{"formula": "rock-salt TiC", "sg": "Fm-3m", "case": "+1% uniaxial strain along [110]", "xc": "DFT (r2SCAN)", "remark": "without LO-TO splitting", "highest optical phonon frequency at Γ [cm⁻¹]": 516}
{"formula": "Mg2V2O7", "sg": "P-1", "case": "-0.8% uniaxial strain along [100]", "xc": "HISS", "theoretical Eg [eV]": 5.0}